With HSE06-D3(BJ)//r2SCAN+rVV10 with a CCSD(T) cluster correction, we obtain for the etch step (*O)SiF3 + HCl(g) → *OH + SiClF3(g) (HCl breaking the last Si-O back bond; once the site has reacted with 2 HF) on amorphous SiO2 with 4.1 F per nm² (at the Si that starts bonded to F at 1.56, F at 1.57, F at 1.57 and O at 1.60 Å, whose 1.60 Å bond breaks, 1.45 nm² cell) (remark: not checked against measurements; one patch of a glass that a learned potential made; one site of one small amorphous model; the surface is metastable, as it has a lower form) an E$_{ads}$ of the reactant (negative if bound) of -0.21 eV, a reaction energy ΔE$_{r}$ (free reactants → free products) of 0.62 eV, an adsorbed product complex energy with respect to the isolated reactants of 0.23 eV and an energy required to desorb the volatile reaction product of 0.39 eV.

With r2SCAN-D4//ωB97X-D3(BJ), we obtain for the electron-induced ion-pair dissociation of gaseous AsCl$_{2}$(NiPr$_{2}$) into the AsCl$_{2}$⁻ anion and a rearranged NiPr$_{2}$⁺ cation (remark: not checked against measurements; a ground state's spin is unsure) a thermodynamic threshold (T = 0 K) of 5.42 eV.

With r2SCAN molecular dynamics, we obtain for one impact of a neutral 25 eV Ne atom on rearranged form of bare β-Si3N4(0001) (incident along the normal, on a line that passes 1.78 Å from N 0.8 Å below the top and 0.46 Å from Si 1.9 Å below the top, slab at 0 K, depths below the host's highest atom, negative above it) (remark: one trajectory, not a mean) a PE gain (t = 30.4 fs) of 10.20 eV, a PE gain (t = 39.2 fs) of 13.25 eV, a PE gain (t = 48 fs) of 13.52 eV, a PE gain (t = 57.5 fs) of 11.58 eV, a PE gain (t = 66.6 fs) of 10.90 eV and a PE gain (t = 75.5 fs) of 10.27 eV.

With HSE06, we obtain for a nitrogen dangling bond with three Ga neighbours plus an added F atom, near the interface of Si$_{3}$N$_{4}$ grown on the polar faces of Al$_{0.25}$Ga$_{0.75}$N (1.0 Å into the Al0.25Ga0.75N from interface 2, the N face, (000-1), of Al0.25Ga0.75N against Si3N4) (remark: one site in one model; the passivant doesn't stay bonded at the defect; the defect moves or rebonds away from this site; its depth differs with its charge) a net spin moment, q = -1 of 1 Bohr magnetons, a distance from the F atom to its nearest bonded neighbor, Si, in the -1 charge state of 1.704 Å, an IAO charge on the fluorine atom (q = -1) of -0.56 e and a largest atomic Hirshfeld spin population, on N, charge state -1 of 0.73 Bohr magnetons.

With HSE06-D3(BJ)//r2SCAN+rVV10, we obtain for the etch step (*Si)GeCl3 + HF(g) + H2O(g) → *SiH + GeCl3F(g) + H2O(g) (HF breaking the last Ge-Si back bond, with H2O as the proton's relay) on Si(111), with one H on each top Si atom (1.15 nm² cell) (remark: not checked against measurements) a pre-reaction coadsorption energy of the two molecules (negative values indicate binding) of -0.78 eV, a reaction energy ΔE$_{r}$ (free reactants → free products) of 0.63 eV, an adsorbed product complex energy with respect to the isolated reactants of 0.06 eV and an E$_{des}$ (both gaseous products together) of 0.57 eV.

With r2SCAN with HSE06 band edges + a polaron self-interaction correction, we obtain for a strontium-on-magnesium substitution (Sr$_{Mg}$) in MgAl$_{2}$O$_{4}$ spinel (in the growth that favours it most, with chemical potentials relative to the elements of -5.35 eV for Sr and -4.89 eV for Mg) (remark: not checked against measurements) an E$_{form}$ at the VBM (q = +1) of 1.44 eV.

Calculations on randomly placed S atoms on Al sites in NiAl (space group Pm-3m) (2.8 per 100 lattice sites, or 6% of the Al sites) with LDA on PBEsol geometries yield a g(E$_{F}$), electronic density of states per atom at the Fermi level of 0.39 states/(eV atom).

Calculations on a Cl atom (bonded to Mo) of intact adsorbed MoCl5 on bare Rh(111) (coverage 1.01 per nm²) with RPBE ΔSCF on r2SCAN+rVV10 geometries (remark: not checked against measurements; includes a rearrangement of the slab; a charge-transfer final state, so the main line may lie higher) yield a ΔBE(Cl 2p3/2) vs. Cl bonded to H in HCl(g) (adsorbate-free surface work function Φ added) of -5.01 eV.

Calculations on a Zn atom (bonded to 5 O; 2.48 Å from the defect) at interstitial H (charge -1; as a hydroxyl; nearest metals In at 2.3 Å, Zn at 2.5 Å, In at 2.5 Å, In at 2.7 Å and Zn at 3.0 Å) in a-In–Ga–Zn–O with cation ratio In:Ga:Zn = 5:1:3 with LAK on r2SCAN geometries (remark: such values missed their lab check; a learned potential made the glass; metals trap two of the electrons, and in HSE06 such forms are almost never as stable as charge +1; includes a lasting rearrangement of the glass) yield a ⁶⁷Zn quadrupolar coupling constant C_Q of -24.1 MHz.

With r2SCAN, we obtain for B bound to the Ta vacancy in C1 Ta2 (space group No. 164) (B next to 1 C and 4 Ta, including the vacancy's formation, B taken from α-rhombohedral B, removed Ta referred to the pure element) (remark: not checked against measurements) an E$_{sol}$ (no ZPE) of 4.30 eV.

Calculations on a defect pair of a fluorine-on-oxygen substitution and a fluorine-on-oxygen substitution (F$_{O}$–F$_{O}$) in alpha-quartz GeO$_{2}$ (space group No. 152) (charge -1, spin 1/2, about C1 symmetry, nucleus: O with 2 Ge at 1.72 to 1.82 Å, 1.82 Å from the atom with the most spin, the higher in isotropic coupling's size of 2 such) with HSE06 (remark: this charge is never the stable one) yield a principal component of A(¹⁷O) with the smallest absolute value of -104 MHz, a ¹⁷O A-tensor eigenvalue of intermediate magnitude of -104 MHz, a ¹⁷O HFC principal value A$_{ii}$ (greatest in magnitude) of -125 MHz and a core-polarization contribution to the ¹⁷O isotropic hyperfine coupling constant of 3.38 MHz.

With RPBE//r2SCAN+rVV10, we obtain for the reaction Al(SCH3)2* + F* + CH3SH(g) → Al(SCH3)3* + HF(g) at a top Al atom (originally bonded to 3 O and 3 F) on fluorinated α-Al2O3(0001), with 15.3 F per nm² (1.37 nm² cell) (remark: not checked against measurements; a state may be metastable) a reaction energy of the ligand uptake step of 0.79 eV.

Calculations on the hydrolysis of the Si–Cl bond in Si(SiH$_{3}$)$_{3}$–Cl (a cluster model of halogen-etched silicon) in aqueous solution (1 further explicit water, in pure water, direct path with no adduct) with r2SCAN-D4/SMD//B3LYP-D4 (remark: this method missed its lab check; the change with temperature is unreliable; rough, as its top isn't a saddle; a lower path may exist) yield a log10 of the per-bond transition state theory rate in s⁻¹ at 80 °C in pure H2O of -0.5 and a log10 of the per-bond transition state theory rate in s⁻¹ at 160 °C in pure H2O of 0.7.

With HSE06 on r2SCAN geometries, we obtain for an In atom (bonded to 6 O at 2.05 to 2.32 Å) in In$_{2}$O$_{3}$ (amorphous) (defect-free, quenched sample 5) (remark: such values missed their lab check, which had only other elements; a learned potential made the glass) a C_Q(¹¹⁵In) of -157 MHz.

With r2SCAN+rVV10, we obtain for a neutral Ga atom on Si's site in clean As-terminated Si(001)-(2×1) (2.36 nm² cell) an average bond length between Ga in the second atomic layer and its host neighbors of 2.45 Å, an average Ga bond length to host neighbours, layer 3 (between dimer rows) of 2.42 Å, a mean nearest-neighbour Ga–host distance in the fourth atomic layer, between dimer rows of 2.41 Å, a mean bond length of Ga to its host neighbors in the fourth layer below a dimer row of 2.36 Å, an average bond length between a Ga atom in the sixth atomic layer and its host neighbors of 2.39 Å and an average Ga–host bond length, ninth atomic layer of 2.38 Å.

Calculations on Bi diffusion along the coincidence interface of Cu(111) with bcc Ta(110) (matched at 14:10 surface cells, rotated by 10.2°, Ta strained by 3.1% and -2.7%) with RPBE (remark: the same calculation in r2SCAN missed its lab check; an idealized interface) yield an activation enthalpy of diffusion in the [$\bar{1}$01] direction, including any defect formation enthalpy of 1.31 eV, an activation enthalpy of diffusion in the [1$\bar{2}$1] direction, including any defect formation enthalpy of 1.31 eV, an activation energy difference relative to bulk diffusion, along the easiest direction of 0.04 eV and a minimum Q$_{gb}$ plus segregation energy, relative to lattice diffusion of -0.59 eV.

With harmonic transition-state theory on RPBE//rev-vdW-DF2, we obtain for SiHCl$_{3}$* → SiCl$_{3}$* + H* on Cl-precovered Ni/Si-terminated NiSi(111) (6.9 Cl/nm²) (1.16 nm² cell) (remark: the barrier may be too high, as the path starts above the reactants' lowest state; the layer rearranges into a higher form than its reference, and a lower one may exist; may be too fast, as any rise to the separated fragments isn't counted; the reactant is unbound in this method, so this means little) a decadic logarithm of the forward rate coefficient in s⁻¹ at 200 °C of -8.7, a decadic logarithm of the forward rate coefficient in s⁻¹ at 300 °C of -5.1 and a decadic logarithm of the forward rate coefficient in s⁻¹ at 400 °C of -2.6.

Calculations on the etch step (*Ge)(*GeH)2GeH + HBr(g) → (*GeH)2GeHBr + *GeH (HBr breaking the Ge-Ge back bond) on H-covered Ge(110) with one adatom bound to each topmost Ge (1.36 nm² cell) with HSE06-D3(BJ)//r2SCAN+rVV10 with a ωB97M-V cluster correction (remark: r2SCAN+rVV10 missed its lab check on barriers) yield an E(TS) − E(adsorbed reactants) of 2.28 eV, a relative TS energy (separated reactants = 0) of 2.14 eV, a reverse barrier of 2.37 eV and an overall barrier height (largest energy of any state relative to any preceding state) of 2.28 eV.

Calculations on an O atom (neighbours Ga at 1.90 Å (which has 4 O), Zn at 2.07 Å (4 O), Zn at 2.19 Å (4 O), In at 2.28 Å (5 O)) in a-In–Ga–Zn–O with cation ratio In:Ga:Zn = 5:1:6 (defect-free, quenched sample 5, 1 eV broadening, energy scale calibrated to ZnO's measured peak) with LAK with a full core hole on r2SCAN geometries (remark: not checked against measurements; a learned potential made the glass) yield a X-ray absorption cross-section σ at O K-edge peak 1 of 3 of 0.87 Mb, an absolute height of the 2nd of 3 peaks in the oxygen K-edge absorption spectrum of 0.96 Mb and an O K-edge XAS peak height (absolute cross section, 3rd of 3 peaks) of 0.39 Mb.

With r2SCAN+rVV10, we obtain for the ligand transfer O* + PCl3 → O-PCl2* + Cl*, which hands Cl to a top Mg atom (originally bonded to 5 O) on clean (100) surface of MgO (1.41 nm² cell) (remark: not checked against measurements; a higher saddle may lie on the way; the saddle covers only a later part of the step; the saddle may be that of another motion) a forward activation barrier starting from the adsorbed reactant of 0.55 eV and a transition-state energy vs. reactants at infinite separation of -1.04 eV.

Calculations on the etch step CF4(g) → CF3 (on 3 Ti) + F (on 3 Ti) (CF4 breaking its C-F bond) on unpassivated TiN(111) terminated by Ti (0.93 nm² cell) with r2SCAN+rVV10 (remark: r2SCAN+rVV10's magnetism here may be an artefact) yield a r(F-C) at the TS, bond broken of 1.65 Å and a lower bound on the imaginary frequency of the first-order saddle point of 575 1/cm.

Calculations on reacted HCOOH (split into CHO2 (on Hf) and H (on O)) on hydroxylated monoclinic HfO$_{2}$(001) surface (7.6 bridging OH/nm²) (coverage 0.95 per nm²) with r2SCAN on r2SCAN+rVV10 geometries (remark: other products may be lower) yield an adsorption-induced vacuum level shift ΔE$_{vac}$ (relative to the surface without adsorbate) of 0.00 eV.

With HISS, we obtain for interstitial H in amorphous In-Zn oxide (In:Zn = 1:1) (Fermi level at the conduction band minimum, against ½H2) (remark: a learned potential made the glass; the activation energy is too high, to judge by measurements) a spread (σ) between samples of the lowest formation energy plus long-range migration barrier, charge +1 of 0.11 eV.

With r2SCAN+rVV10, we obtain for the ZrCl$_{4}$/RuO$_{2}$(110) adsorption system with a bare substrate (coverage 0.85 per nm², intact) (remark: partly dissociated, with a bond stretched by over 18%; the slab's magnetism is unchecked; the slab's magnetism is probably much exaggerated) a Bader charge on the adsorbate (net, positive for electron loss) of 0.18 e, a work function shift upon adsorption of 1.20 eV and an absolute Hirshfeld spin moment of the adsorbate of 0.09 Bohr magnetons.